| compound | space group | case | functional | result |
|---|---|---|---|---|
| hexagonal Ge2 Mg4 Ni1 Pd1 | No. 187 | - | PET-OMat-S (machine-learned potential) | elastic stiffness c44 43.60 GPa; isotropic Poisson ratio (VRH) 0.249; polycrystalline longitudinal sound velocity 5.287 km s⁻¹; aggregate shear-wave velocity VS 3.058 km s⁻¹; Debye temperature derived from elastic moduli 389.6 K |
| tetragonal ordered GeS0.25Se0.5Te0.25 | No. 123 | - | PBEsol | elastic stiffness c44 19.78 GPa; isotropic Poisson ratio (VRH) 0.239; polycrystalline longitudinal sound velocity 4.527 km s⁻¹; aggregate shear-wave velocity VS 2.650 km s⁻¹; Debye temperature derived from elastic moduli 312.0 K |
| rhombohedral B6 La1 Ru12 | No. 166 | - | SevenNet-0 (machine-learned potential) | elastic stiffness c44 49.93 GPa; isotropic Poisson ratio (VRH) 0.390; polycrystalline longitudinal sound velocity 5.211 km s⁻¹; aggregate shear-wave velocity VS 2.216 km s⁻¹; Debye temperature derived from elastic moduli 319.5 K |
| rhombohedral C4 Cr1 Ti1 V2 | No. 160 | - | SevenNet-l3i5 (machine-learned potential) | elastic stiffness c44 129.3 GPa; isotropic Poisson ratio (VRH) 0.337; polycrystalline longitudinal sound velocity 9.416 km s⁻¹; aggregate shear-wave velocity VS 4.667 km s⁻¹; Debye temperature derived from elastic moduli 746.5 K |
| V4W | R-3m | - | PET-OMat-S (machine-learned potential) | elastic stiffness c44 43.59 GPa; isotropic Poisson ratio (VRH) 0.423; polycrystalline longitudinal sound velocity 4.998 km s⁻¹; aggregate shear-wave velocity VS 1.828 km s⁻¹; Debye temperature derived from elastic moduli 256.5 K |
| rhombohedral N2 Pb1 Zr1 | No. 166 | - | SevenNet-0 (machine-learned potential) | elastic stiffness c44 31.51 GPa; isotropic Poisson ratio (VRH) 0.350; polycrystalline longitudinal sound velocity 4.962 km s⁻¹; aggregate shear-wave velocity VS 2.380 km s⁻¹; Debye temperature derived from elastic moduli 321.5 K |
| rhombohedral O12 Sb6 Te1 | No. 148 | - | SevenNet-l3i5 (machine-learned potential) | elastic stiffness c44 11.20 GPa; isotropic Poisson ratio (VRH) 0.278; polycrystalline longitudinal sound velocity 2.167 km s⁻¹; aggregate shear-wave velocity VS 1.201 km s⁻¹; Debye temperature derived from elastic moduli 153.6 K |
| trigonal Al3 Mn4 Ti2 | No. 164 | - | PET-OMat-S (machine-learned potential) | elastic stiffness c44 65.56 GPa; isotropic Poisson ratio (VRH) 0.281; polycrystalline longitudinal sound velocity 6.639 km s⁻¹; aggregate shear-wave velocity VS 3.662 km s⁻¹; Debye temperature derived from elastic moduli 515.4 K |
| rhombohedral Cd1 Mg4 Pd3 | No. 166 | at the lattice parameters of Mg4Pd3Zn | PET-OMat-S (machine-learned potential) | elastic stiffness c44 26.03 GPa; isotropic Poisson ratio (VRH) 0.365; polycrystalline longitudinal sound velocity 4.510 km s⁻¹; aggregate shear-wave velocity VS 2.081 km s⁻¹; Debye temperature derived from elastic moduli 273.9 K |
| LaPt4NiGa2 | R-3m | - | PET-OMat-S (machine-learned potential) | elastic stiffness c44 36.29 GPa; isotropic Poisson ratio (VRH) 0.379; polycrystalline longitudinal sound velocity 3.664 km s⁻¹; aggregate shear-wave velocity VS 1.619 km s⁻¹; Debye temperature derived from elastic moduli 209.0 K |
| tetragonal Au1 In3 Rh4 | No. 123 | - | PET-OMat-S (machine-learned potential) | elastic stiffness c44 84.27 GPa; isotropic Poisson ratio (VRH) 0.337; polycrystalline longitudinal sound velocity 4.394 km s⁻¹; aggregate shear-wave velocity VS 2.180 km s⁻¹; Debye temperature derived from elastic moduli 284.9 K |
| trigonal Pd2 Sn3 | No. 164 | - | MACE-MPA-0 (machine-learned potential) | elastic stiffness c44 18.65 GPa; isotropic Poisson ratio (VRH) 0.414; polycrystalline longitudinal sound velocity 3.257 km s⁻¹; aggregate shear-wave velocity VS 1.246 km s⁻¹; Debye temperature derived from elastic moduli 150.3 K |
| tetragonal Ag1 In5 La1 | No. 123 | - | PET-MAD-S 1.6 (machine-learned potential) | elastic stiffness c44 16.66 GPa; isotropic Poisson ratio (VRH) 0.334; polycrystalline longitudinal sound velocity 3.132 km s⁻¹; aggregate shear-wave velocity VS 1.565 km s⁻¹; Debye temperature derived from elastic moduli 177.2 K |
| tetragonal Ag2 Au1 Sn1 | No. 123 | - | MACE-MPA-0 (machine-learned potential) | elastic stiffness c44 9.66 GPa; isotropic Poisson ratio (VRH) 0.425; polycrystalline longitudinal sound velocity 2.812 km s⁻¹; aggregate shear-wave velocity VS 1.016 km s⁻¹; Debye temperature derived from elastic moduli 127.4 K |
| tetragonal Cr2 V3 | No. 139 | - | SevenNet-l3i5 (machine-learned potential) | elastic stiffness c44 40.47 GPa; isotropic Poisson ratio (VRH) 0.398; polycrystalline longitudinal sound velocity 6.749 km s⁻¹; aggregate shear-wave velocity VS 2.779 km s⁻¹; Debye temperature derived from elastic moduli 403.2 K |
| TaNb2W4Cr | R-3m | - | MACE-MPA-0 (machine-learned potential) | elastic stiffness c44 122.8 GPa; isotropic Poisson ratio (VRH) 0.338; polycrystalline longitudinal sound velocity 5.358 km s⁻¹; aggregate shear-wave velocity VS 2.650 km s⁻¹; Debye temperature derived from elastic moduli 348.8 K |
| tetragonal Al5 As1 N2 P2 | No. 119 | - | PET-OMat-S (machine-learned potential) | elastic stiffness c44 67.65 GPa; isotropic Poisson ratio (VRH) 0.279; hardness (Vickers, empirical estimate) 8.102 GPa; polycrystalline longitudinal sound velocity 7.613 km s⁻¹; aggregate shear-wave velocity VS 4.213 km s⁻¹; Debye temperature derived from elastic moduli 549.3 K |
| trigonal Ga1 In5 P3 Sb3 | No. 156 | - | PBEsol | elastic stiffness c44 22.13 GPa; isotropic Poisson ratio (VRH) 0.297; hardness (Vickers, empirical estimate) 3.773 GPa; polycrystalline longitudinal sound velocity 4.047 km s⁻¹; aggregate shear-wave velocity VS 2.174 km s⁻¹; Debye temperature derived from elastic moduli 235.7 K |
| rhombohedral C2 Hf3 N2 Ru1 | No. 166 | - | PET-OMat-S (machine-learned potential) | elastic stiffness c44 167.2 GPa; isotropic Poisson ratio (VRH) 0.244; polycrystalline longitudinal sound velocity 6.007 km s⁻¹; aggregate shear-wave velocity VS 3.496 km s⁻¹; Debye temperature derived from elastic moduli 512.4 K |
| tetragonal Mn8 Ti1 V3 | No. 115 | - | PET-OMat-S (machine-learned potential) | elastic stiffness c44 71.73 GPa; isotropic Poisson ratio (VRH) 0.365; polycrystalline longitudinal sound velocity 6.166 km s⁻¹; aggregate shear-wave velocity VS 2.843 km s⁻¹; Debye temperature derived from elastic moduli 416.1 K |
| Ag2ScTlS4 | I-4 | - | PET-OMat-S (machine-learned potential) | elastic stiffness c44 13.97 GPa; isotropic Poisson ratio (VRH) 0.412; polycrystalline longitudinal sound velocity 3.622 km s⁻¹; aggregate shear-wave velocity VS 1.403 km s⁻¹; Debye temperature derived from elastic moduli 161.1 K |
| trigonal Ge2 Pb1 S3 | No. 164 | - | PET-OMAD-S (machine-learned potential) | elastic stiffness c44 57.93 GPa; isotropic Poisson ratio (VRH) 0.267; polycrystalline longitudinal sound velocity 4.340 km s⁻¹; aggregate shear-wave velocity VS 2.446 km s⁻¹; Debye temperature derived from elastic moduli 293.4 K |
| tetragonal Ga1 Lu2 Ni1 | No. 123 | - | MACE-MPA-0 (machine-learned potential) | elastic stiffness c44 42.18 GPa; isotropic Poisson ratio (VRH) 0.306; polycrystalline longitudinal sound velocity 3.676 km s⁻¹; aggregate shear-wave velocity VS 1.945 km s⁻¹; Debye temperature derived from elastic moduli 239.1 K |
| Co7Cu | Fm-3m | - | PBEsol | elastic stiffness c44 159.7 GPa; largest atomic spin magnetic moment 1.566 Bohr magnetons; isotropic Poisson ratio (VRH) 0.301; polycrystalline longitudinal sound velocity 6.381 km s⁻¹; aggregate shear-wave velocity VS 3.405 km s⁻¹; Debye temperature derived from elastic moduli 517.9 K |